Computed values

Compound & Space group & System & Method & Remark & E$_f$ [eV] \\
\hline
MgCd2Zn5O8 & Pm & neutral O vacancy (site 3 of 8), 32-atom cell, from the pure elements & r2SCAN meta-GGA & - & 2.15 \\
tetragonal Mg$_2$AuAg & P4/mmm & point defect Au$_{\mathrm{Ag}}^{0}$, 32-atom host supercell, chemical potentials taken from the elemental phases & r2SCAN-L & doubtful: it includes the strain energy of another functional's geometry & -0.77 \\